TiNb4 (C2/m), (100) surface, 13.4 Å film | r2SCAN+D3(BJ)-ATM | density of states within about 0.2 eV of the Fermi level: 1.267 states/eV per atom
monoclinic Pd4AuIn (No. 12), (100) surface plane, 12.6 Å film | DFT (PBEsol) | density of states within about 0.2 eV of the Fermi level: 0.605 states/eV per atom
tetragonal LaCr2P2 (No. 139) | DFT (PBEsol) | density of states within about 0.2 eV of the Fermi level: 0.856 states/eV per atom | spin polarisation near the Fermi level: 32.39 % | shear modulus (Hill average): 46.89 GPa | Young's modulus (Hill average): 124.8 GPa | elastic constant C11: 179.6 GPa | elastic constant C12: 99.72 GPa
RhCoCuAl3 (Amm2), (010) surface, 10.4 Å film | r2SCAN meta-GGA | density of states within about 0.2 eV of the Fermi level: 0.496 states/eV per atom
monoclinic ScSeS (No. 4) | OFR2 (remark: doubtful: the cell's symmetry or starting geometry may have kept it from a lower structure) | density of states within about 0.2 eV of the Fermi level: 0.000 states/eV per atom
Au8AgZn6 (R-3), (0001) surface, 10.6 Å film | DFT (PBEsol) | density of states within about 0.2 eV of the Fermi level: 0.299 states/eV per atom
orthorhombic TiV2WN2 (No. 44), (010) surface plane, 4.2 Å film | r2SCAN+SOC | density of states within about 0.2 eV of the Fermi level: 0.472 states/eV per atom
Ba2CaCu2ZnO6 (P4/mmm), (101) surface, 11.0 Å film | WC | density of states within about 0.2 eV of the Fermi level: 0.243 states/eV per atom
cubic RhAuCuZn (No. 216), (110) surface plane, 10.6 Å film | HSE12s | density of states within about 0.2 eV of the Fermi level: 0.212 states/eV per atom
Hf3Ti2In3 (P63/mcm), (11-20) surface, 8.2 Å film | HSE06 hybrid DFT | density of states within about 0.2 eV of the Fermi level: 0.946 states/eV per atom
orthorhombic CaYZn4 (No. 71), (100) surface plane, 6.6 Å film | EV93 | density of states within about 0.2 eV of the Fermi level: 0.861 states/eV per atom
PtNi2, (010) film, about 11 Å thick | DFT-LDA | density of states within about 0.2 eV of the Fermi level: 1.639 states/eV per atom | spin polarisation near the Fermi level: -60.93 % | largest spin moment on one atom: 0.730 μB